Computed values

## amorphous InGaO_x (In/Ga = 1/2), H atom (of a hydroxyl; nearest O at 0.986 and 1.74 Å; its O has Ga at 1.86 Å (which has 4 O), In at 2.26 Å (5 O)) at interstitial H (charge -1; as a hydroxyl; nearest metals Ga at 2.4 Å, In at 2.7 Å, Ga at 2.8 Å, Ga at 3.1 Å and Ga at 3.2 Å)
LAK on r2SCAN geometries results
remark: such values missed their lab check, which had only other elements; a learned potential made the glass; metals trap two of the electrons, and in HSE06 such forms are almost never as stable as charge +1; includes a lasting rearrangement of the glass
²H quadrupole coupling constant C_Q: 0.230 MHz
electric field gradient asymmetry parameter: 0.09

## AlN, Ti–H defect pair (Ti_Al–Hᵢ), charge -2, spin 1, about Cs symmetry, nucleus: Al with 4 N at 1.82 to 1.91 Å, 3.07 Å from the atom with the most spin, mean of 2 alike
HSE06 results
remark: the isotropic part lacks core polarization
smallest-magnitude principal value of the ²⁷Al hyperfine tensor: 9.84 MHz
principal ²⁷Al hyperfine coupling of second-largest magnitude: 10.6 MHz
²⁷Al principal hyperfine constant Aii (largest in magnitude): 12.0 MHz

## SiH₂CH₃ adsorbed at 3.4 acac nm⁻² precoverage on the Si-terminated CoSi₂(111) surface, 1.49 nm² cell, acac: acetylacetonate
rev-vdW-DF2 results
remark: the surface itself rearranges; the layer has a lower arrangement that the search missed
minimum Si-Si bond length between adsorbate and surface: 2.31 Å
largest C-H bond length inside the adsorbate: 1.10 Å
carbon–silicon bond length in the adsorbate: 1.88 Å
largest Si-H bond length inside the adsorbate: 1.49 Å

## amorphous InZnO_x (In/Zn = 5/1), O atom (neighbours In at 2.10 Å (which has 5 O), In at 2.14 Å (5 O), In at 2.19 Å (5 O); 3.18 Å from the defect) at an O vacancy (charge +2; the missing O was bonded to 3 In; nearest metals In at 2.3 Å, In at 2.5 Å, In at 3.2 Å, In at 3.6 Å and In at 3.7 Å)
r2SCAN results
remark: not checked against measurements; a learned potential made the glass; includes a lasting rearrangement of the glass; without the cell's charged background, about 0.2 eV higher per unit of positive charge; with the core hole its sign may differ
O 1s binding energy shift in the initial-state approximation, relative to the O mean in the pristine film: 0.04 eV
initial-state ΔBE(O 1s) vs. the same atom without the defect: -0.50 eV

## h-BN (P63/mmc), Be on B's site next to C on B's site, at the measured lattice, charge -1, spin 1/2, about Cs symmetry, nucleus: N with 1 C at 1.40 Å and 2 B at 1.44 to 1.46 Å, 1.4 Å from the atom with the most spin
PBEsol on HSE06 geometries results
isotropic hyperfine parameter A_iso of ¹⁴N: -5.39 MHz
¹⁴N dipolar HFCC A_dip (A∥ = A_iso + 2A_dip): 0.60 MHz
CQ(¹⁴N): 1.81 MHz
Voronoi atomic spin population ρ: 0.021 electrons

## gaseous SeCl(NiPr2), name: chloro(diisopropylamido)selenium
binary-encounter-Bethe (BEB) theory on G0W0 levels//ωB97X-D3(BJ) results
remark: not checked against measurements
electron-impact ionisation rate coefficient for Maxwellian electrons at kT = 2 eV: 8.4e-16 m³/s
electron-impact ionisation rate coefficient for Maxwellian electrons at kT = 3 eV: 6.3e-15 m³/s
electron-impact ionisation rate coefficient for Maxwellian electrons at kT = 5 eV: 3.9e-14 m³/s
electron-impact ionisation rate coefficient for Maxwellian electrons at kT = 10 eV: 2e-13 m³/s

## o-HfO₂ (Pca2₁), Ta–H defect pair (Ta_Hf–Hᵢ), lowest-energy configuration for each charge state
r2SCAN results
remark: the pair may not be bound; not checked against measurements
(2+/0) level relative to the valence band maximum: 2.95 eV
rate of change with pressure of ET − EV for the (+2/0) level: 1 meV/GPa
pressure coefficient of EC − ε(+2/0): 10 meV/GPa

## reaction MoH2Cp2* → MoH2(cyclo[CCHCHCHCH])(Cp)* + H* on Si-terminated tetragonal MoSi2(112) precovered with 19.4 Mo per nm², 1.65 nm² surface supercell
rev-vdW-DF2 results
remark: this method missed its lab check on clean surfaces' barriers
apparent activation energy relative to the gas-phase reactant: -4.02 eV